First-principles data

RuRhInSb4 (Pc)
functional: r2SCAN+rVV10
density: 8.51 g/cm³
energy above competing phases: 45 meV/atom
cohesive energy: 4.09 eV/atom
states at Fermi level: 0.19 per eV per atom